- rhombohedral perovskite cesium trichlorogermanate(11-20) surface, 11.6-Å-thick slab: SevenNet-l3i5+D3(BJ) (machine-learned potential) surface energy σ 0.16 J m-2
- ferroelectric LiTaO3 (space group R3c), neutral Li vacancy, 40-atom cell: PBE total spin moment per cell 1 μB, largest atomic spin magnetic moment 0.127 μB
- c-elemental silicon, neutral vacancy, 54 atoms per supercell, pure elements as reference: PBE (remark: doubtful) defect formation energy 3.10 eV [observed: Si (Fd-3m): vacancy formation energy 3.6 eV (EPR)]
- Si2GeSn (space group P3m1), neutral Sn vacancy, 36-atom cell: r2SCAN mean density of states in a window of roughly ±0.4 eV centred on EF 0.176 states/eV per atom